Formula  Space group  Functional  Result
La2BeN2  I4/mmm  r²SCAN  theoretical density 6.36 g/cm³; energy relative to competing phases 47 meV per atom; cohesive energy (E_coh) 5.46 eV/atom; N(EF) 0.46 per eV per atom
Ca6Ni2As  P-3m1  r²SCAN  theoretical density 2.42 g/cm³; cohesive energy (E_coh) 3.09 eV/atom
Tc2FeP4  C2/m  GGA-PBEsol  theoretical density 6.75 g/cm³; N(EF) 0.50 per eV per atom
Cs2PbSe3  Cmce  r²SCAN  theoretical density 5.15 g/cm³; energy relative to competing phases 82 meV per atom; cohesive energy (E_coh) 2.88 eV/atom